First-principles data

[r2SCAN+rVV10] calcium hydride iodide in P4/nmm, (001)-oriented surface, I-terminated, with Ca beneath: calculated gap at face = 3.61 eV
[r2SCAN+rVV10] Ba₂MgAl₂As₄ in C2/m, (001)-oriented surface, Ba-terminated, with As beneath (remark: The ionisation energy lies outside the usual range, so it may be wrong): calculated gap at face = 0.35 eV
[r2SCAN meta-GGA] YAg3P2S8 in C2/c, (001) surface, ending in S over 2 S, P and S: calculated gap at face = 2.01 eV
[r2SCAN+rVV10] Cs₃SmP₂S₈ in P2₁/c, (100)-oriented surface, Cs-terminated, with S beneath (remark: 4f levels left out): calculated gap at face = 2.49 eV
[r2SCAN meta-GGA] pyrochlore yttrium ruthenate, (110)-oriented surface, terminated by a half-occupied layer of O, with a half-occupied layer of YRu, a half-occupied layer of O and YRuO₃ beneath: calculated gap at face = 0.00 eV
[r2SCAN+U] NiVO3 in P-1, (10-1) surface, ending in O over 2 O: calculated gap at face = 0.93 eV
[r2SCAN meta-GGA] chalcopyrite-type ZGP, (110)-oriented surface, ZnGeP₂-terminated, with ZnGeP₂ beneath: calculated gap at face = 0.76 eV
[r2SCAN meta-GGA] GdBi₂O₄I in P4/mmm, (001)-oriented surface, terminated by a half-occupied layer of I, with Bi beneath: calculated gap at face = 1.72 eV
[r2SCAN+rVV10] Zn3TeSe2 in Cc, (010) surface, ending in ZnTeSe over Zn: calculated gap at face = 1.73 eV
[r2SCAN+rVV10] C₁₀H₁₈N₂O₇ in Pc, (010)-oriented surface, terminated by H (out of CHO), with O (out of CO), HO (out of H₂O), H (out of H₂O), CH, C (out of CO), CO (out of CHO) and C beneath: calculated gap at face = 5.32 eV
[r2SCAN+rVV10] Cs₂HgO₂ in I4/mmm, (110)-oriented surface, Cs₂HgO₂-terminated, with Cs₂HgO₂ beneath: calculated gap at face = 2.26 eV
[r2SCAN meta-GGA] SrSiS₃ in C2/m, (111̄)-oriented surface, S-terminated, with S and SiS beneath: calculated gap at face = 3.04 eV
[r2SCAN+U] Y₂Co(SO₄)₂(TeO₃)₂ in P1̄, (001)-oriented surface, Y-terminated, with O beneath: calculated gap at face = 3.31 eV
[r2SCAN+rVV10] CsTmSiS₄ in P2₁2₁2₁, (011)-oriented surface, terminated by S (out of 3 S), with a half-occupied layer of Tm, S, Si, 2 S (out of 3 S) and Cs beneath (remark: 4f levels left out): calculated gap at face = 3.04 eV
[r2SCAN meta-GGA] Ce₃CI₅ in P1̄, (011)-oriented surface, I-terminated, with I, I, Ce, Ce and CeI beneath: calculated gap at face = 0.18 eV
[r2SCAN meta-GGA] BiAl(BO₃)₂ in C2, (101̄)-oriented surface, O-terminated, with O and O beneath: calculated gap at face = 3.95 eV
[r2SCAN meta-GGA] MgIn₂F₄ in C2/c, (110)-oriented surface, In-terminated, with F beneath: calculated gap at face = 1.51 eV
[r2SCAN meta-GGA] In₆TeO₁₂ in R3̄, (101̄1)-oriented surface, InO₂-terminated, with In beneath: calculated gap at face = 1.09 eV
[r2SCAN+U+rVV10] AgCoF₆ in P1̄, (121̄)-oriented surface, terminated by 0.5 F (out of AgCoF₂), with 0.5 F (out of 2 F), 0.5 F (out of 2 F), a half-occupied layer of AgCoF₂, 1.5 F (out of 2 F), 1.5 F (out of 2 F), AgCoF₁.₅ (out of AgCoF₂) and 2 F beneath: calculated gap at face = 0.87 eV
[r2SCAN meta-GGA] NH₄Zn₄(NH₃)(PO₄)₃ in P1̄, (011̄)-oriented surface, terminated by H (out of H₂O), with O, HO (out of H₂O) and N beneath: calculated gap at face = 3.90 eV
[r2SCAN meta-GGA] ordered In₀.₂₅Ga₀.₇₅N in Cm, (010)-oriented surface, InGa₃N₄-terminated, with InGa₃N₄ beneath: calculated gap at face = 1.39 eV
[r2SCAN meta-GGA] ordered In₀.₂₅Ga₁.₇₅O₃ in P1̄, (011̄)-oriented surface, terminated by 4 Ga, with O beneath: calculated gap at face = 2.46 eV
[r2SCAN meta-GGA] BiV3O9 in C2221, (010) surface, ending in 2 O over 2 V: calculated gap at face = 2.42 eV
[r2SCAN+U] WO(PO4) in Pna21, (100) surface, ending in O over P: calculated gap at face = 0.86 eV
[r2SCAN+rVV10] CeTeCl in Pnma, (100)-oriented surface, Te-terminated, with Cl beneath: calculated gap at face = 0.58 eV
[r2SCAN+U] Co₂V₂O₅(SeO₃)₂ in P2₁/m, (001)-oriented surface, terminated by 2 O, with Se beneath: calculated gap at face = 1.99 eV
[r2SCAN meta-GGA] monoclinic Sr₂ScSbO₆, (101̄)-oriented surface, O-terminated, with O and O beneath: calculated gap at face = 2.82 eV
[r2SCAN+rVV10] C₂₂H₁₈CuLu₂N₂O₁₈ in P1̄, (001)-oriented surface, terminated by H (out of HO), with O (out of HO) and CO beneath: calculated gap at face = 1.92 eV
[r2SCAN meta-GGA] arsenopyrite-type RuSbTe in P21/c, (010) surface, ending in SbTe over 2 Ru: calculated gap at face = 0.24 eV
[r2SCAN+rVV10] BiS2 in C2/m, (31-2) surface, ending in S over S and S: calculated gap at face = 1.30 eV
[r2SCAN meta-GGA] orthorhombic-I hafnia in Pbca, (001)-oriented surface, O-terminated, with O and Hf beneath: calculated gap at face = 4.15 eV
[r2SCAN meta-GGA] spinel MgRh₂O₄, (111)-oriented surface, terminated by a half-occupied layer of Rh, with Mg beneath: calculated gap at face = 0.00 eV